DFT results

1. Ba2Mg15Al2 (C2/m, No. 12), (110)-oriented surface: r²SCAN+rVV10 surface energy γ 0.79 J/m^2
2. zinc-blende SnGe, (311)-oriented surface: r2SCAN surface energy γ 0.99 J/m^2
3. MgNb2O6 (P4_2/mnm, No. 136), (211)-oriented surface: r2SCAN surface energy γ 1.18 J/m^2
4. SiBr2Cl2 (P2_1/c, No. 14), (010)-oriented surface: r²SCAN+rVV10 surface energy γ 0.11 J/m^2
5. CaCdSi2P4 (I-4, No. 82), (110)-oriented surface: r²SCAN+rVV10 surface energy γ 0.88 J/m^2
6. Sc2MgGe2 (P4/mbm, No. 127), (201)-oriented surface: r2SCAN surface energy γ 1.30 J/m^2
7. Ti3VMo (P21/m), (100) surface: r2SCAN surface energy γ 2.16 J/m^2
8. Li3Ni4Ga2 (P-3m1), (0001) surface, no spin: r2SCAN surface energy γ 0.77 J/m^2
9. LaSb2 (Cmce), (101) surface: r²SCAN+rVV10 surface energy γ 0.79 J/m^2
10. Sr3Ta4O12 (Im-3m, No. 229), (100)-oriented surface: r2SCAN surface energy γ 1.25 J/m^2
11. MgHf3N4 (I4/mmm, No. 139), (100)-oriented surface: r²SCAN+rVV10 surface energy γ 1.92 J/m^2
12. Ti5Ga3 (I4/mcm, No. 140), (112)-oriented surface: r2SCAN surface energy γ 1.94 J/m^2
13. Hf2AuAl3 (R-3m), (01-12) surface: r2SCAN surface energy γ 1.95 J/m^2
14. alpha-Ti, (10-12)-oriented surface: r²SCAN+rVV10 surface energy γ 2.38 J/m^2; vs experiment: Ti (P63/mmc): mean surface energy 1.7 J/m²
15. Li2AgIn2 (R-3m, No. 166), (01-15)-oriented surface: r2SCAN surface energy γ 0.58 J/m^2
16. Sc3Te (Cmcm), (130) surface: PBEsol surface energy γ 1.10 J/m^2
17. Ba3SrTi4O12 (I4mm, No. 107), (001)-oriented surface: r²SCAN+rVV10 surface energy γ 1.39 J/m^2
18. PbCuAsS3 (Pmn2_1, No. 31), (021)-oriented surface: r²SCAN+rVV10 (remark: may be polar) surface energy γ 0.52 J/m^2
19. (CS2)(S12) (R-3m, No. 166), (21-31)-oriented surface: r²SCAN+rVV10 surface energy γ 0.16 J/m^2
20. Zr5CuPb3 (P6_3/mcm, No. 193), (11-20)-oriented surface: r2SCAN surface energy γ 1.48 J/m^2
21. Ru2CrGe (Fm-3m), (110) surface: r2SCAN surface energy γ 2.41 J/m^2
22. RbCoNiAl9 (P-6m2, No. 187), (20-21)-oriented surface, without spin polarization: r2SCAN surface energy γ 1.22 J/m^2
23. AgInS2 (Pna2_1, No. 33), (120)-oriented surface: r²SCAN+rVV10 surface energy γ 0.56 J/m^2
24. Fe3Co (P4/mmm, No. 123), (210)-oriented surface: RPBE surface energy γ 2.33 J/m^2
25. Ti2Mo3Si3 (I4/m, No. 87), (101)-oriented surface: r2SCAN surface energy γ 2.22 J/m^2
26. Ti3VGa2N2 (P3m1), (10-12) surface: r2SCAN surface energy γ 1.99 J/m^2
27. CaCu2Sn2 (P4/nmm), (110) surface: r2SCAN surface energy γ 0.89 J/m^2
28. Zn3Cr3O8 (R-3m, No. 166), (02-21)-oriented surface: r²SCAN+rVV10 surface energy γ 1.70 J/m^2
29. MgCd2Se3 (Cc, No. 9), (13-3)-oriented surface: r²SCAN+rVV10 surface energy γ 0.53 J/m^2
30. π-Mg3FeAl9Si5, (10-11)-oriented surface, without spin polarization: r2SCAN surface energy γ 1.05 J/m^2
31. LaNiAl6 (P4/mmm, No. 123), (100)-oriented surface, without spin polarization: r2SCAN surface energy γ 1.31 J/m^2
32. ScCu6Si2 (P4/mmm), (102) surface: r2SCAN surface energy γ 1.52 J/m^2